Simulation summary

crystal, space group, system, theory, remark, result
TaN(110), No. 109, film 17.4 angstroms in thickness, MS0, doubtful: it includes the strain energy of another functional's geometry, surface energy γ 3.1 J m⁻²
Ba2Pd6AlB, No. 12, "neutral H in an interstitial position, pure-element reservoirs, 30-atom supercell", N12, doubtful: it includes the strain energy of another functional's geometry, E_form 0.2 eV
HfTi3C2N2, R-3m, "S substituting for N, 1 in 8", EV93, -, density of states within about 0.4 eV of the Fermi energy 0.326 states/eV per atom
In2Ga2S5Se(100), No. 5, film 9.3 angstroms in thickness, PBEsol, "doubtful: the cells may differ in a second way, such as a distortion that only some of them made, so their differences needn't come from the stated change", ionization potential 6.1 eV